Relaxed structures from a DFT study of Be on Si's site at the 30° Shockley partial in Si (Fd-3m)

They can include metastable forms and reference structures, such as a clean host or a free molecule. Learned potentials proposed many of the starting structures, and made any amorphous part.

The defect in the dipole's cell (BeSi575), relaxed in r2SCAN:
576
Lattice="20.5541 -18.8822 0.9265 19.5229 18.8822 -0.7957 0 0 15.3992" pbc="T T T"
Si 11.994 9.03 -0.319
Si 27.565 9.826 -0.265
Si 16.499 5.886 -0.154
Si 25.382 6.67 -0.177
Si 25.361 9.021 -0.187
Si 14.233 9.808 -0.204
Si 14.258 12.177 -0.182
Si 16.55 3.528 -0.087
Si 23.227 3.527 -0.074
Si 23.172 5.881 -0.128
Si 18.724 6.664 -0.126
Si 18.706 9.023 -0.141
Si 20.929 9.806 -0.138
Si 20.938 12.165 -0.109
Si 16.499 12.953 -0.119
Si 23.157 12.952 -0.136
Si 23.193 15.31 -0.068
Si 21.019 2.736 -0.049
Si 16.559 15.313 -0.043
Si 18.8 16.109 -0.02
Si 12.378 -0.412 0.14
Si 18.915 -0.404 0.08
Si 14.551 0.387 0.067
Si 21.12 0.38 0.06
Si 12.423 -2.779 0.266
Si 25.759 -2.751 0.253
Si 28.088 -6.66 0.403
Si 10.289 -6.034 0.436
Si 10.283 -3.725 0.435
Si 30.329 -3.445 0.444
Si 30.323 -5.837 0.503
Si 8.048 -6.724 0.553
Si 5.876 -2.768 0.667
Si 32.599 -2.717 0.829
Si 5.951 -0.387 0.845
Si 3.786 0.416 0.938
Si 39.551 -0.404 1.067
Si 37.359 0.4 1.121
Si 4.061 2.771 1.165
Si 6.329 3.537 1.241
Si 32.821 -0.377 1.284
Si 6.373 5.902 1.323
Si 33.116 3.609 1.436
Si 33.138 5.948 1.484
Si 8.624 6.651 1.519
Si 28.701 6.718 1.609
Si 28.688 9.056 1.631
Si 10.876 9.84 1.578
Si 9.184 -0.622 1.715
Si 10.948 2.695 1.68
Si 30.908 2.873 1.654
Si 13.134 5.88 1.679
Si 26.506 5.895 1.736
Si 15.356 9.029 1.735
Si 24.252 9.8 1.748
Si 13.172 3.516 1.761
Si 26.549 3.541 1.787
Si 19.842 5.878 1.808
Si 15.366 6.666 1.757
Si 22.059 6.662 1.798
Si 22.037 9.017 1.784
Si 17.588 9.808 1.781
Si 17.606 12.169 1.81
Si 24.253 12.151 1.772
Si 19.835 12.954 1.825
Si 28.832 -0.38 1.942
Si 24.48 0.386 1.938
Si 17.679 2.74 1.861
Si 24.351 2.741 1.85
Si 19.897 3.522 1.866
Si 19.886 15.314 1.899
Si 22.11 16.112 1.879
Si 15.597 -0.404 2.041
Si 22.275 -0.407 1.975
Si 11.245 0.369 2.037
Si 17.803 0.386 2.003
Si 17.965 -16.113 2.101
Si 20.189 -15.313 2.08
Si 20.18 -3.543 2.114
Si 15.728 -2.759 2.13
Si 22.398 -2.761 2.12
Si 20.242 -12.954 2.161
Si 15.827 -12.157 2.211
Si 22.473 -12.173 2.173
Si 15.829 -9.806 2.237
Si 22.481 -9.811 2.208
Si 18.049 -9.032 2.206
Si 18.021 -6.677 2.186
Si 24.707 -6.68 2.227
Si 13.574 -5.908 2.246
Si 20.241 -5.9 2.18
Si 13.528 -3.554 2.193
Si 26.903 -3.53 2.219
Si 24.719 -9.044 2.25
Si 26.939 -5.894 2.303
Si 9.169 -2.881 2.326
Si 29.126 -2.707 2.3
Si 30.891 0.614 2.264
Si 29.201 -9.849 2.403
Si 11.388 -9.066 2.35
Si 11.377 -6.727 2.372
Si 31.45 -6.659 2.462
Si 6.942 -5.954 2.497
Si 6.96 -3.614 2.543
Si 33.699 -5.906 2.66
Si 33.744 -3.541 2.737
Si 7.255 0.372 2.694
Si 36.011 -2.773 2.815
Si 2.715 -0.399 2.857
Si 0.523 0.407 2.911
Si 36.29 -0.418 3.04
Si 34.124 0.383 3.134
Si 7.474 2.712 3.151
Si 34.201 2.764 3.312
Si 32.03 6.717 3.428
Si 9.746 3.437 3.535
Si 29.793 3.716 3.545
Si 9.75 5.828 3.478
Si 29.789 6.025 3.545
Si 11.991 9.031 3.532
Si 11.986 6.65 3.577
Si 14.23 9.813 3.649
Si 27.582 9.811 3.584
Si 14.316 2.734 3.727
Si 27.654 2.766 3.714
Si 16.493 5.882 3.698
Si 23.182 5.88 3.72
Si 18.72 6.662 3.725
Si 25.393 6.672 3.669
Si 18.705 9.022 3.708
Si 25.368 9.024 3.662
Si 20.929 9.807 3.712
Si 14.252 12.183 3.673
Si 20.944 12.167 3.739
Si 16.493 12.954 3.737
Si 23.165 12.954 3.712
Si 27.698 0.398 3.839
Si 21.027 2.737 3.799
Si 16.543 3.522 3.765
Si 23.235 3.524 3.774
Si 16.547 15.315 3.817
Si 23.214 15.314 3.777
Si 18.785 16.11 3.836
Si 18.957 -0.403 3.918
Si 25.526 -0.404 3.911
Si 14.44 0.384 3.948
Si 21.162 0.381 3.898
Si 21.275 -16.105 4.003
Si 16.883 -15.31 4.048
Si 23.515 -15.309 4.02
Si 19.062 -2.76 4.032
Si 12.226 -0.429 4.046
Si 16.925 -12.953 4.12
Si 23.567 -12.947 4.113
Si 19.144 -12.163 4.096
Si 19.159 -9.803 4.136
Si 21.348 -6.691 4.117
Si 16.914 -5.901 4.117
Si 23.574 -5.91 4.142
Si 23.526 -3.551 4.067
Si 16.852 -3.547 4.054
Si 12.417 -2.775 4.124
Si 25.745 -2.753 4.107
Si 25.812 -12.179 4.164
Si 12.511 -9.834 4.246
Si 25.84 -9.811 4.195
Si 21.399 -9.055 4.152
Si 14.717 -9.032 4.171
Si 14.7 -6.682 4.159
Si 28.082 -9.041 4.3
Si 28.092 -6.661 4.254
Si 10.246 -5.915 4.293
Si 30.329 -5.843 4.349
Si 10.225 -3.554 4.298
Si 30.344 -3.455 4.287
Si 8.046 -6.724 4.405
Si 5.917 -2.786 4.509
Si 6.13 -0.423 4.633
Si 32.628 -2.736 4.658
Si 3.922 0.403 4.742
Si 30.935 0.61 4.72
Si 32.986 -0.407 5.031
Si 39.492 -0.403 4.956
Si 37.297 0.401 5.023
Si 4.079 2.769 5.005
Si 6.343 3.53 5.075
Si 6.379 5.898 5.164
Si 33.134 3.613 5.257
Si 33.145 5.95 5.328
Si 30.934 2.862 5.375
Si 8.627 6.65 5.364
Si 10.871 9.842 5.43
Si 10.92 2.682 5.545
Si 13.124 5.869 5.533
Si 28.698 6.72 5.508
Si 28.689 9.058 5.505
Si 13.157 3.501 5.615
Si 26.543 3.543 5.638
Si 26.5 5.897 5.593
Si 15.359 6.659 5.607
Si 22.061 6.661 5.644
Si 15.354 9.023 5.583
Si 22.036 9.016 5.633
Si 17.587 9.803 5.63
Si 24.252 9.797 5.597
Si 24.249 12.148 5.626
Si 28.988 -0.362 5.692
Si 17.683 2.741 5.707
Si 24.344 2.74 5.708
Si 19.9 3.522 5.713
Si 19.844 5.879 5.655
Si 17.609 12.165 5.656
Si 19.838 12.953 5.671
Si 19.894 15.313 5.741
Si 22.12 16.114 5.718
Si 15.632 -0.405 5.846
Si 17.83 0.385 5.824
Si 24.444 0.383 5.832
Si 20.18 -15.299 5.937
Si 22.247 -0.412 5.854
Si 17.957 -16.11 5.962
Si 20.246 -12.935 6.025
Si 22.465 -12.114 6.022
Si 18.033 -6.689 6.039
Si 13.536 -3.559 6.041
Si 20.178 -3.56 5.966
Si 15.736 -2.76 5.971
Si 22.392 -2.77 5.975
Si 11.09 0.35 5.986
Si 15.83 -12.152 6.057
Si 15.838 -9.801 6.083
Si 24.682 -9.051 6.093
Si 18.06 -9.048 6.087
Si 24.713 -6.683 6.082
Si 13.582 -5.912 6.088
Si 20.259 -5.923 6.063
Si 26.943 -5.886 6.148
Si 26.919 -3.517 6.064
Si 29.154 -2.694 6.134
Si 22.424 -9.744 6.161
Si 11.39 -9.069 6.176
Si 11.382 -6.731 6.173
Si 29.197 -9.849 6.253
Si 31.444 -6.657 6.316
Si 9.144 -2.871 6.304
Si 6.935 -5.956 6.352
Si 6.942 -3.618 6.422
Si 33.69 -5.899 6.518
Si 33.73 -3.53 6.603
Si 7.091 0.401 6.647
Si 35.992 -2.763 6.675
Si 2.777 -0.396 6.653
Si 0.583 0.41 6.721
Si 36.153 -0.399 6.935
Si 9.14 -0.618 6.958
Si 33.943 0.419 7.045
Si 7.445 2.731 7.02
Si 34.159 2.781 7.169
Si 9.742 5.834 7.331
Si 32.033 6.716 7.275
Si 9.73 3.446 7.392
Si 29.852 3.542 7.381
Si 29.833 5.904 7.388
Si 11.982 6.65 7.428
Si 11.991 9.03 7.38
Si 27.567 9.825 7.434
Si 16.498 5.886 7.546
Si 25.383 6.668 7.522
Si 25.362 9.02 7.513
Si 14.231 9.809 7.496
Si 14.257 12.177 7.517
Si 27.85 0.414 7.632
Si 14.329 2.735 7.573
Si 27.661 2.761 7.556
Si 16.55 3.528 7.613
Si 23.227 3.524 7.626
Si 23.172 5.88 7.572
Si 18.724 6.664 7.574
Si 18.705 9.023 7.559
Si 20.929 9.805 7.562
Si 20.938 12.165 7.591
Si 16.499 12.953 7.581
Si 23.157 12.952 7.563
Si 23.192 15.311 7.631
Si 25.636 -0.404 7.73
Si 21.018 2.734 7.651
Si 16.558 15.314 7.657
Si 18.799 16.111 7.678
Si 21.289 -16.1 7.843
Si 12.378 -0.412 7.84
Si 18.915 -0.409 7.779
Si 14.552 0.387 7.767
Si 21.121 0.376 7.76
Si 16.858 -15.312 7.901
Si 23.524 -15.298 7.858
Si 23.566 -12.931 7.943
Si 19.126 -12.123 7.94
Si 23.533 -3.557 7.912
Si 16.844 -3.548 7.905
Si 19.056 -2.767 7.879
Si 16.923 -12.953 7.969
Si 25.815 -12.179 8.007
Si 19.277 -9.759 7.974
Si 25.827 -9.807 8.032
Be 21.372 -9.068 7.974
Si 14.716 -9.038 8.019
Si 21.367 -6.811 7.955
Si 14.691 -6.687 8.011
Si 16.908 -5.905 7.96
Si 23.549 -5.922 7.983
Si 12.424 -2.78 7.965
Si 25.756 -2.757 7.952
Si 12.499 -9.819 8.097
Si 28.071 -9.042 8.149
Si 28.086 -6.661 8.103
Si 10.29 -6.035 8.135
Si 10.284 -3.726 8.134
Si 30.328 -3.446 8.143
Si 30.321 -5.838 8.203
Si 8.048 -6.724 8.253
Si 5.875 -2.767 8.366
Si 32.598 -2.718 8.529
Si 5.95 -0.384 8.544
Si 3.785 0.423 8.636
Si 39.551 -0.401 8.765
Si 37.359 0.404 8.821
Si 4.06 2.78 8.86
Si 6.329 3.541 8.94
Si 32.821 -0.378 8.984
Si 6.371 5.906 9.017
Si 33.116 3.609 9.135
Si 33.138 5.948 9.183
Si 8.622 6.652 9.218
Si 28.702 6.716 9.309
Si 28.689 9.055 9.331
Si 10.872 9.84 9.278
Si 9.184 -0.622 9.414
Si 10.948 2.695 9.379
Si 30.907 2.872 9.354
Si 13.134 5.88 9.379
Si 26.505 5.894 9.436
Si 15.356 9.029 9.434
Si 24.253 9.799 9.447
Si 13.172 3.516 9.46
Si 26.549 3.538 9.487
Si 19.842 5.878 9.508
Si 15.365 6.666 9.456
Si 22.059 6.661 9.498
Si 22.037 9.017 9.484
Si 17.588 9.808 9.48
Si 17.605 12.17 9.509
Si 24.253 12.151 9.471
Si 19.834 12.955 9.523
Si 28.831 -0.382 9.642
Si 24.479 0.381 9.638
Si 17.679 2.738 9.56
Si 24.349 2.738 9.55
Si 19.897 3.52 9.566
Si 19.886 15.315 9.598
Si 22.11 16.114 9.577
Si 15.596 -0.405 9.741
Si 22.273 -0.413 9.675
Si 11.245 0.369 9.736
Si 17.803 0.383 9.701
Si 17.967 -16.107 9.798
Si 20.188 -15.298 9.776
Si 20.249 -12.934 9.843
Si 22.43 -9.743 9.798
Si 20.26 -5.926 9.837
Si 20.181 -3.562 9.81
Si 15.729 -2.76 9.827
Si 22.397 -2.771 9.815
Si 15.825 -12.154 9.904
Si 22.467 -12.116 9.867
Si 15.834 -9.804 9.937
Si 18.055 -9.05 9.859
Si 18.032 -6.69 9.882
Si 24.706 -6.691 9.914
Si 13.576 -5.91 9.943
Si 13.528 -3.556 9.893
Si 26.902 -3.534 9.918
Si 11.39 -9.067 10.05
Si 24.683 -9.057 9.952
Si 26.934 -5.897 10.001
Si 9.17 -2.882 10.026
Si 29.125 -2.708 9.999
Si 30.891 0.613 9.964
Si 29.196 -9.847 10.101
Si 11.378 -6.728 10.071
Si 31.449 -6.659 10.161
Si 6.942 -5.954 10.196
Si 6.96 -3.614 10.242
Si 33.698 -5.906 10.36
Si 33.744 -3.541 10.437
Si 7.255 0.372 10.393
Si 36.011 -2.772 10.514
Si 2.715 -0.397 10.554
Si 0.523 0.409 10.609
Si 36.289 -0.417 10.738
Si 34.123 0.384 10.833
Si 7.474 2.712 10.848
Si 34.201 2.765 11.011
Si 32.03 6.716 11.126
Si 9.746 3.437 11.235
Si 29.792 3.715 11.245
Si 9.75 5.828 11.176
Si 29.789 6.024 11.246
Si 11.991 9.031 11.231
Si 11.986 6.649 11.277
Si 14.229 9.813 11.348
Si 27.582 9.81 11.283
Si 14.316 2.734 11.427
Si 27.654 2.765 11.414
Si 16.493 5.881 11.397
Si 23.182 5.879 11.42
Si 18.719 6.662 11.424
Si 25.393 6.672 11.369
Si 18.705 9.022 11.407
Si 25.368 9.024 11.361
Si 20.928 9.807 11.411
Si 14.251 12.183 11.373
Si 20.944 12.167 11.438
Si 16.493 12.955 11.437
Si 23.165 12.954 11.41
Si 27.697 0.397 11.539
Si 21.026 2.735 11.498
Si 16.543 3.521 11.465
Si 23.235 3.522 11.474
Si 16.547 15.316 11.516
Si 23.214 15.314 11.475
Si 18.785 16.111 11.535
Si 18.957 -0.406 11.616
Si 25.525 -0.406 11.612
Si 14.439 0.383 11.648
Si 21.162 0.379 11.597
Si 21.274 -16.102 11.695
Si 16.883 -15.309 11.745
Si 23.513 -15.305 11.715
Si 19.062 -2.764 11.722
Si 12.225 -0.43 11.746
Si 16.924 -12.952 11.813
Si 23.568 -12.941 11.785
Si 19.142 -12.161 11.781
Si 19.157 -9.801 11.805
Si 21.397 -9.055 11.795
Si 21.348 -6.692 11.797
Si 16.912 -5.902 11.8
Si 23.575 -5.912 11.826
Si 23.526 -3.553 11.764
Si 16.851 -3.548 11.753
Si 12.416 -2.776 11.822
Si 25.744 -2.754 11.805
Si 25.813 -12.178 11.861
Si 12.509 -9.834 11.949
Si 25.842 -9.809 11.876
Si 14.715 -9.033 11.866
Si 14.698 -6.683 11.858
Si 28.092 -6.661 11.95
Si 28.083 -9.041 12.003
Si 10.246 -5.915 11.992
Si 30.329 -5.842 12.049
Si 10.225 -3.554 11.998
Si 30.344 -3.454 11.986
Si 8.046 -6.724 12.104
Si 5.917 -2.786 12.208
Si 6.13 -0.423 12.331
Si 32.628 -2.735 12.358
Si 3.922 0.401 12.44
Si 30.935 0.61 12.42
Si 32.986 -0.406 12.731
Si 39.492 -0.402 12.654
Si 37.297 0.4 12.724
Si 4.08 2.766 12.699
Si 6.344 3.527 12.773
Si 6.382 5.896 12.858
Si 33.134 3.613 12.956
Si 33.143 5.951 13.028
Si 30.934 2.863 13.075
Si 8.629 6.649 13.063
Si 10.876 9.842 13.13
Si 10.92 2.682 13.244
Si 13.125 5.869 13.232
Si 28.698 6.721 13.208
Si 28.687 9.058 13.206
Si 13.157 3.501 13.315
Si 26.542 3.544 13.338
Si 26.5 5.898 13.293
Si 15.359 6.658 13.306
Si 22.061 6.661 13.343
Si 15.355 9.023 13.282
Si 22.036 9.016 13.332
Si 17.588 9.803 13.329
Si 24.251 9.798 13.296
Si 24.249 12.148 13.325
Si 28.987 -0.362 13.392
Si 17.684 2.74 13.406
Si 24.345 2.741 13.409
Si 19.9 3.522 13.412
Si 19.844 5.879 13.354
Si 17.61 12.165 13.356
Si 19.839 12.953 13.37
Si 19.894 15.313 13.441
Si 22.121 16.112 13.418
Si 15.632 -0.405 13.546
Si 17.829 0.385 13.522
Si 24.444 0.386 13.532
Si 20.181 -15.31 13.635
Si 22.248 -0.409 13.554
Si 17.954 -16.112 13.658
Si 20.237 -12.951 13.704
Si 22.468 -12.167 13.719
Si 22.482 -9.805 13.746
Si 18.048 -9.031 13.74
Si 18.018 -6.676 13.735
Si 20.238 -5.902 13.718
Si 13.534 -3.559 13.741
Si 20.177 -3.546 13.664
Si 15.733 -2.76 13.669
Si 22.393 -2.764 13.669
Si 11.089 0.35 13.686
Si 15.83 -12.153 13.752
Si 15.829 -9.804 13.783
Si 24.721 -9.038 13.795
Si 24.714 -6.673 13.769
Si 13.579 -5.911 13.786
Si 26.948 -5.884 13.847
Si 26.918 -3.516 13.763
Si 29.154 -2.693 13.834
Si 11.388 -9.068 13.877
Si 11.38 -6.731 13.873
Si 29.203 -9.85 13.951
Si 31.445 -6.657 14.016
Si 9.143 -2.872 14.003
Si 6.935 -5.957 14.051
Si 6.942 -3.618 14.121
Si 33.69 -5.899 14.218
Si 33.73 -3.531 14.303
Si 7.09 0.4 14.347
Si 35.992 -2.764 14.375
Si 2.778 -0.399 14.352
Si 0.583 0.404 14.421
Si 36.152 -0.4 14.635
Si 9.14 -0.619 14.658
Si 33.944 0.421 14.745
Si 7.445 2.729 14.72
Si 34.159 2.783 14.869
Si 9.743 5.833 15.031
Si 32.033 6.716 14.975
Si 9.73 3.445 15.091
Si 29.852 3.544 15.081
Si 29.833 5.905 15.088
Si 11.983 6.65 15.128
Si 27.85 0.416 15.332
Si 14.33 2.734 15.273
Si 27.662 2.763 15.256
Si 25.638 -0.4 15.43
Si 21.288 -16.109 15.541
Si 16.861 -15.315 15.601
Si 23.527 -15.317 15.559
Si 23.579 -12.956 15.642
Si 19.136 -12.171 15.641
Si 16.842 -3.542 15.605
Si 23.533 -3.542 15.613
Si 19.052 -2.758 15.578
Si 16.913 -12.956 15.668
Si 25.823 -12.189 15.706
Si 19.149 -9.812 15.67
Si 25.843 -9.819 15.732
Si 14.713 -9.036 15.719
Si 21.378 -9.038 15.673
Si 14.686 -6.685 15.711
Si 21.355 -6.678 15.655
Si 16.899 -5.898 15.66
Si 23.583 -5.901 15.682
Si 12.497 -9.819 15.797
Si 28.084 -9.041 15.849
